Computed values

Within r2SCAN+SOC, LaCa2S3 in P-3m1 is found to have an average volume per atom of 24 Å^3/atom.
Within PBEsol, TaHfCSb in P6_3mc is found to have a minimum optical phonon frequency ω_min at the Γ point (imaginary modes negative) of 67.36 1/cm, a basal-plane resistivity due to electron-phonon scattering at 300 K of 20.97 uOhm cm, a phonon resistivity ρph parallel to c at T = 300 K of 25.91 uOhm cm, an EPC constant λ of 0.289 and an electronic mean free path ℓ at 300 K of 11.10 nm.
Within vdW-DF2, ZnHgMg2TeS3 in Cm is found to have a ΔHf of -1.0 eV/atom.
Al3In4P6Sb in Cm (+1.5% shear, axes [001] and [010]) was studied in r2SCAN (remark: without LO-TO splitting), where its top zone-centre optical mode equals 430 1/cm.
Within SevenNet-l3i5 (machine-learned potential), Sr2RuGaN in P4/mmm is found to have an elastic stiffness coefficient c44 of 19.58 GPa, a Poisson's ratio from the Hill-averaged bulk and shear moduli of 0.312, an isotropic aggregate VP of 3.826 km/s, a vt (polycrystal) of 1.999 km/s and a ΘD (elastic) of 233.9 K.
Within PBEsol, TaTiV2N4 in Pmm2 is found to have a minimum optical phonon frequency ω_min at the Γ point (imaginary modes negative) of 207.3 1/cm, an EPC constant λ of 0.291 and an electronic mean free path ℓ at 300 K of 4.489 nm.
Within MACE-MPA-0 (machine-learned potential), BiScO4 in P2/c is found to have a Voigt–Reuss–Hill shear modulus of 61.00 GPa, an isotropic Young's modulus in the Voigt–Reuss–Hill (VRH) scheme of 159.4 GPa, a frequency of the highest optical mode at Γ in the computed cell of 594.2 1/cm, a Poisson's ratio from the Hill-averaged bulk and shear moduli of 0.306, an isotropic aggregate VP of 5.742 km/s and a vt (polycrystal) of 3.033 km/s.
Al5Cu3 in P2/m was studied in r2SCAN, where its density ρ equals 4.830 g/cm3, its ⟨dNN⟩ equals 2.558 Å, its lattice parameter a equals 6.289 Å, its unit-cell parameter b equals 2.857 Å, its length of lattice vector c equals 6.573 Å and its lattice parameter β (conventional cell) equals 108.7 °.
BaB2SiTe6 in P1 was studied in PET-MAD-S 1.6 (machine-learned potential) (remark: without LO-TO splitting), where its top zone-centre optical mode equals 541 1/cm.
Cu5YTe in P4/mmm (using the YPd5Te cell parameters) was studied in vdW-DF3-opt2, where its calculated band gap Eg equals 0.0 eV.
cubic CdO2 in Pa-3 was studied in r2SCAN (remark: without LO-TO splitting), where its top zone-centre optical mode equals 875 1/cm.
Within HSE06, Sn3MgO4 in Amm2 is found to have a CBM effective mass of 0.31 m₀.